We ran r²SCAN+rVV10 on the (0001) surface of trigonal Bi₂SrO₆ (P-31m) and found that its ionization energy is 5.61 eV. When the (010) surface of AgGaSeS (Cc) is calculated with r²SCAN+rVV10, the ionization energy is 6.03 eV. When the (12-1) surface of Sr2AgTaO6 (P21/m) is calculated with r2SCAN meta-GGA, the ionization energy is 6.10 eV. When the (210) surface of orthorhombic CsH₂PO₂ (Pnma) is calculated with r2SCAN meta-GGA, the ionization energy is 6.23 eV. We ran r2SCAN meta-GGA on the (110) surface of tetragonal Ta₂NiO₆ (P4₂/mnm) and found that its ionization energy is 6.77 eV. When the (131) surface of monoclinic Mg₂BiNa₃O₆ (C2/m) is calculated with r²SCAN+rVV10, the ionization energy is 4.83 eV. We ran r²SCAN+rVV10 on the (010) surface of AgGaTeSe (Cc) and found that its ionization energy is 5.61 eV. When the (110) surface of SiTe (Pnma) is calculated with r²SCAN+rVV10, the ionization energy is 5.15 eV. We ran r²SCAN+U on the (10-10) surface of 8H hexagonal MnBaO₃ and found that its ionization energy is 4.22 eV. We ran r²SCAN+rVV10 on the (011) surface of orthorhombic NbIBr₃ (Immm) and found that its ionization energy is 6.41 eV. When the (011) surface of CaMo5O8 (P21/c) is calculated with r2SCAN meta-GGA, the ionization energy is 3.75 eV. We ran r²SCAN+rVV10 on the (110) surface of Li2MgH4 (Cmmm) and found that its ionization energy is 6.20 eV. We ran r2SCAN meta-GGA on the (013) surface of MgSiSbP (I212121) and found that its ionization energy is 4.71 eV. When the (101) surface of tetragonal SnZn₂S₄ (I-42m) is calculated with r2SCAN meta-GGA, the ionization energy is 6.60 eV. When the (010) surface of monoclinic Sr₃Ge₂O₇ (P2₁/c) is calculated with r²SCAN+rVV10, the ionization energy is 4.88 eV. When the (0001) surface of Cs2In4O7 (P-31m) is calculated with r²SCAN+rVV10, the ionization energy is 3.25 eV. When the (100) surface of Mo2SBr2 (Cmcm) is calculated with r²SCAN+rVV10, the ionization energy is 5.07 eV. When the (102) surface of tetragonal ZnCdMg₂S₄ (I-42m) is calculated with r²SCAN+rVV10, the ionization energy is 6.54 eV. When the (10-1) surface of monoclinic Bi₃NdS₆ (P2₁/m) is calculated with r²SCAN+rVV10 (remark: 4f levels left out), the ionization energy is 4.66 eV. When the (100) surface of triclinic V₂Ca₂O₇ (P-1) is calculated with r²SCAN+rVV10, the ionization energy is 7.12 eV. We ran r2SCAN meta-GGA on the (101) surface of orthorhombic Cs₂GeTe₄ (Pnma) and found that its ionization energy is 4.03 eV. We ran r²SCAN+rVV10 on the (010) surface of monoclinic NaAsS₂ (P2₁/c) and found that its ionization energy is 5.52 eV. When the (100) surface of orthorhombic CsNO₃ (Pmmn) is calculated with r²SCAN+rVV10, the ionization energy is 5.55 eV. We ran r2SCAN meta-GGA on the (111) surface of orthorhombic YLaO₃ (Ibca) and found that its ionization energy is 5.08 eV.